{"formula": "near-interfacial Ge DB with three back bonds to Si in a stack of SiO2 on strain-relaxed (001) Si0.75Ge0.25", "case": "0.5 Å into the Si0.75Ge0.25 from interface 2, total charge 0, reaction: Ge• + H2O → Ge-OH + H", "xc": "LC-ωPBE", "remark": "one path at one site in one model; the released atom ends up bonded, not free; the products have a lower arrangement; not checked against measurements", "reverse barrier [eV]": 0.69, "total-energy change from initial to final state [eV]": 1.39}